When Nd4AsTe3 (#12) is calculated with r²SCAN+rVV10, the formation energy per atom is -1.77 eV atom⁻¹.
When orthorhombic barium titanate(0 1 0) is calculated with r²SCAN, the specific surface energy is 1.14 J/m^2.
When the (105) surface of alpha-WB (I41/amd) is calculated with PBEsol, the specific surface energy is 3.15 J/m^2.
We ran AMSET without the carriers' screening of phonons (r²SCAN's bands fitted to HSE06's, with spin-orbit coupling) on CsBe4P3 (P4/mmm) and found that its Fröhlich scattering fraction for electrons in the impurity-free crystal at 900 K is 94 %, its best-to-worst-axis S²σ ratio at 900 K from AMSET, at the electron concentration that maximizes the best-axis S²σ is 34.0, its maximum n-type power factor along the best axis at 900 K (AMSET) is 24.6 μW/(cm K²), its AMSET n-type conductivity at 900 K for n = 10¹⁹ cm⁻³ is 26 S/cm and its μ_n from AMSET at 900 K and 10¹⁹ electrons/cm³ is 16 cm²/(V s).
When TiVO4 (#20) is calculated with r²SCAN+U, the largest site-resolved magnetic moment is 0.81 μ_B, the saturation magnetisation μ_0M_s is 0.17 T and the energetic preference for ferromagnetism over the lowest-lying alternative ordering is 1 meV per magnetic atom.
We ran r²SCAN on Sc3IrC4(0 0 1) (#12) and found that its specific surface energy is 1.82 J/m^2.
When YAlSe3 (#6) is calculated with Boltzmann equation in r²SCAN, the relative coherence contribution to the lattice thermal conductivity at 300 K (BTE, r2SCAN) is 7.65 %, the ratio of maximum to minimum directional lattice thermal conductivity at 300 K from the Boltzmann transport equation with the r2SCAN functional is 4.39, the smallest principal value of the lattice thermal conductivity tensor at 300 K from the Boltzmann transport equation with r²SCAN is 0.65 W/m-K, the average phonon linewidth-to-frequency ratio at 300 K from the Boltzmann transport equation with r2SCAN is 2.96 %, the κ_l,avg (300 K, phonon BTE, r2SCAN) is 1.54 W/m-K and the average lattice thermal conductivity at 300 K for a grain size of 20 nm (r2SCAN) is 0.982 W/m-K.
We ran Boltzmann equation in r²SCAN on Cu2CdSiTe2S2 (Fmm2) (temperature: 300) and found that its orientationally averaged κ_lat at 300 K from r2SCAN is 2.29 W/m-K, its smallest principal value of the lattice thermal conductivity tensor at 300 K from the Boltzmann transport equation with r²SCAN is 1.87 W/m-K, its ratio of maximum to minimum directional lattice thermal conductivity at 300 K from the Boltzmann transport equation with the r2SCAN functional is 1.39, its average phonon linewidth-to-frequency ratio at 300 K from the Boltzmann transport equation with r2SCAN is 3.44 % and its relative coherence contribution to the lattice thermal conductivity at 300 K (BTE, r2SCAN) is 3.82 %.
When SrZr(BO3)2 (R-3) is calculated with r²SCAN, the formation energy per atom is -3.17 eV atom⁻¹.
We ran r²SCAN+U on orthorhombic yttrium chromite and found that its magnetic moment is 0.00 μB/atom.
When HfTiN2 (P63/mmc) is calculated with r²SCAN, the volumetric mass density is 10.04 g/cm3, the energy above the convex hull of competing phases is 54 meV per atom, the energy of cohesion is 7.06 eV atom⁻¹ and the Fermi-level density of states is 0.26 per eV per atom.
When Y4NiS3(0001) (#166) (NM calculation) is calculated with LDA, the specific surface energy is 1.36 J/m^2.
When tetrafluorobenzene (#14) is calculated with vdW-DF2, the volumetric mass density is 1.82 g/cm3 and the energy above the convex hull of competing phases is 256 meV per atom.
When La4Pd3Te (#194) is calculated with r²SCAN+rVV10, the magnetic moment is 0.00 μB/atom.
When BaAgSeF (P4/nmm) is calculated with r²SCAN, the volumetric mass density is 6.34 g/cm3, the energy above the convex hull of competing phases is -54 meV per atom and the energy of cohesion is 4.35 eV atom⁻¹.
When HgZnTeS (#160) is calculated with r²SCAN, the formation energy per atom is -0.44 eV atom⁻¹.
We ran HSE06 on BaSn3S4 (#14) and found that its calculated energy band gap is 1.56 eV.
When chalcopyrite zinc silicon arsenide(1 0 1) is calculated with r²SCAN, the specific surface energy is 0.85 J/m^2.
We ran r²SCAN on TaNi4Al3 (#166) and found that its volumetric mass density is 8.28 g/cm3, its energy above the convex hull of competing phases is 47 meV per atom, its energy of cohesion is 5.19 eV atom⁻¹ and its Fermi-level density of states is 0.52 per eV per atom.
When CaZrAs2 (R-3m) is calculated with isotropic Eliashberg theory in r²SCAN, the isotropic Eliashberg T_c (r2SCAN, SOC-corrected where applicable) is 0.0 K.
When La3ZnO (#74) is calculated with PBEsol with the coupling to phonons, the linear specific heat coefficient is 9.53 mJ/(mol K²).
When AuScS2 (R-3m) is calculated with r²SCAN, the B_0 is 71 GPa.
We ran r²SCAN+rVV10 on LiPd2Sb (#225) and found that its magnetic moment is 0.00 μB/atom.
When TaFeB (#189) is calculated with r²SCAN, the square root of the Fermi-surface average of v_F² is 2.37 10⁵ m/s, the plasma energy along the a direction is 1.79 eV, the intraband plasma frequency for b-axis polarisation is 1.79 eV and the c-axis plasma energy ħω_p is 3.14 eV.